Formula  System  Theory  Remark  Reactive adsorption energy E_ads vs. gas-phase adsorbate (more negative = stronger binding) [eV]
HfCp(NMe2)3 adsorbed on amorphous HfO2 with 6.7 OH per nm²  coverage 0.84 per nm², reacted: split into HfC9H17N2 (on O) and C2H7N (with H from the surface, unbound), 1 Hf-N bond opened  RPBE-D3//r2SCAN+rVV10  not checked against measurements; one small patch, and a learned potential made the glass; other products may be lower  -1.96
XeF₂ adsorbate on a bare silicon (100) substrate, p(2×2) buckled-dimer surface  coverage 0.85 per nm², reacted: split into Xe (unbound) and 2 × F (on Si), 2 Xe-F bonds opened  r2SCAN+rVV10  this method missed its lab check  -8.51
O3 adsorbed on bare Rh(111)  coverage 1.01 per nm², reacted: split into O (on Rh) and O2 (on Rh), 1 O-O bond opened  r2SCAN+rVV10  this method missed its lab check; other products may be lower  -5.74
BCl3 adsorbed on amorphous SiO2 with 4.1 F per nm²  coverage 0.69 per nm², reacted: split into BCl2 (on O) and Cl (on Si), 1 B-Cl bond opened  r2SCAN+rVV10  not checked against measurements; one small patch, and a learned potential made the glass; the surface is metastable, as it has a lower form; other products may be lower  -1.30
trimethyl(pyrrolidino)silane adsorbed on bare α-MoO3(010)  coverage 0.77 per nm², reacted: its Si on 1 O, rearranged, and in the adsorbate 1 Si-C bond opened and 1 C-N bond formed  rev-vdW-DF2//r2SCAN+rVV10  not checked against measurements; electrons probably enter the slab's conduction band, so it's sensitive to the cell and method; other products may be lower  -2.48
InCl₃ on 2×1-reconstructed Si₀.₅Ge₀.₅(100) with both atoms of each dimer capped by one H  coverage 0.82 per nm², reacted: its In on 1 Ge, 1 of its Cl on 1 Si, inserted into a surface bond, and in the surface 1 Ge-Si bond opened  RPBE-D3//r2SCAN+rVV10  not checked against measurements; one random arrangement of the alloy; counts from the monomer, though the vapour can be largely dimers; other products may be lower  -1.05
HCl precursor or reactant on an unpassivated β-Si₃N₄(0001) surface  coverage 0.67 per nm², reacted: split into Cl (on Si) and H (on N), 1 Cl-H bond opened  HSE06-D3//r2SCAN+rVV10  not checked against measurements; the surface is metastable, as it has a lower form; other products may be lower  -3.70
HF/NiO(100), clean surface  coverage 0.73 per nm², reacted: split into F (on Ni) and H (on O), 1 F-H bond opened  r2SCAN+rVV10  not checked against measurements; no Hubbard U; other products may be lower  -0.74
SiH₂I₂ adsorbate on TiN(111) capped with a saturated NH layer in place of the next N layer  coverage 1.08 per nm², reacted: split into SiH2 (on N) and 2 × I (unbound), 2 I-Si bonds opened  vdW-DF2  not checked against measurements; an idealized termination; other products may be lower  -0.33
SiH(NMe2)3 adsorbed on bare rutile SnO2(110)  coverage 0.78 per nm², reacted: split into SiC6H18N3 (on O and Sn) and H (on O), 1 Si-H bond opened  rev-vdW-DF2//r2SCAN+rVV10  not checked against measurements; electrons probably enter the slab's conduction band, so it's sensitive to the cell and method; depends on the slab's thickness; other products may be lower  -4.43
CO molecule adsorbed on an amorphous Si₂N₂O surface bearing 1.7 NH₂, 3.4 OH and 3.4 NH per square nanometer  coverage 0.85 per nm², reacted: CH2NO (with NH2 from the surface, on Si)  rev-vdW-DF2//r2SCAN+rVV10  not checked against measurements; one small patch, and a learned potential made the glass; the surface is metastable, as it has a lower form; other products may be lower  -0.44
ZnEt2 adsorbed on amorphous Al2O3 with 7.2 F per nm²  coverage 0.45 per nm², reacted: split into ZnC2H5 (on O) and C2H5 (on Al), 1 Zn-C bond opened  HSE06-D3//r2SCAN+rVV10  not checked against measurements; one small patch, and a learned potential made the glass; the surface is metastable, as it has a lower form; other products may be lower  -1.70